Compound & Space group & Case & Theory & Remark & Formation enthalpy [eV atom⁻¹] \\
\hline
trigonal TiV$_2$Si$_2$C$_5$ & P3m1, no. 156 & - & MS1 & doubtful: it includes the strain energy of another functional's geometry & 0.05 \\
tetragonal Ga$_5$PdRu$_4$ & P4/mmm, no. 123 & - & TM & doubtful: it includes the strain energy of another functional's geometry & -0.47 \\
Eu2CuH6 & P-3m1 & - & PBEsol & - & -0.46 \\
tetragonal UPSe & P4/nmm, no. 129 & - & PBEsol & - & -0.95 \\
tetragonal Fe$_5$ZrSc$_4$ & P4/mmm, no. 123 & - & MACE-MPA-0 (machine-learned potential) & - & -0.07 \\
monoclinic Co$_2$Ta$_2$Hf$_3$ & C2/m, no. 12 & - & BEEF-vdW & doubtful: it includes the strain energy of another functional's geometry & -0.11 \\
orthorhombic CoLaSi$_2$ & Cmcm, no. 63 & - & HSE06 & doubtful: it includes the strain energy of another functional's geometry & -0.68 \\
trigonal Mo$_3$WS$_2$Se$_4$Te$_2$ & P3m1, no. 156 & - & rev-vdW-DF2 & - & -0.57 \\
orthorhombic ZnHg$_3$S$_2$Se$_2$ & Cmm2, no. 35 & - & r²SCAN+rVV10 & doubtful: it includes the strain energy of another functional's geometry & -0.38 \\
VCo2Sn & Fm-3m & - & RPA@PBEsol & doubtful: it includes the strain energy of another functional's geometry & -0.12 \\
tetragonal NaRbPo & P4/nmm, no. 129 & - & PBEsol & - & -0.86 \\
rhombohedral LaNa$_3$Cl$_6$ & R3, no. 146 & - & r2SCAN & - & -2.34 \\
orthorhombic Fe$_3$C$_2$ & Cmcm, no. 63 & - & PBEsol & - & 0.07 \\
orthorhombic SnPbCu$_2$SeTe$_3$ & Ama2, no. 40 & - & LDA & doubtful: it includes the strain energy of another functional's geometry & -0.07 \\
InSbTe2 & P4/mmm & - & MACE-MPA-0 (machine-learned potential) & - & -0.17 \\
cubic NiLiRb$_2$F$_6$ & Fm-3m, no. 225 & ferromagnetic configuration & r2SCAN & doubtful: it includes the strain energy of another functional's geometry & -2.69 \\
cubic ZnCoPtTa & F-43m, no. 216 & - & rMS-RPBEl & not the ground state & -0.44 \\
orthorhombic Ag$_5$Co & Cmmm, no. 65 & - & PBEsol & not the ground state & 0.25 \\
tetragonal AuNaRb$_2$H$_6$ & I4/mmm, no. 139 & - & RPA@r²SCAN & doubtful: it includes the strain energy of another functional's geometry & -0.13 \\
rhombohedral CrNb$_3$ZrN$_5$ & R3m, no. 160 & - & PBEsol & - & -1.22 \\
hexagonal GaMnWC & P-6m2, no. 187 & - & PET-OMat-S (machine-learned potential) & - & -0.07 \\
orthorhombic In$_6$Pd$_2$Ni$_2$Ca & Amm2, no. 38 & - & PBEsol & - & -0.36 \\
hexagonal Cu$_4$Zr$_3$SiGe & P-6, no. 174 & - & AM05 & doubtful: it includes the strain energy of another functional's geometry & -0.57 \\
tetragonal ZnAu$_6$Ti & P4/mmm, no. 123 & - & SevenNet-l3i5 (machine-learned potential) & - & -0.19 \\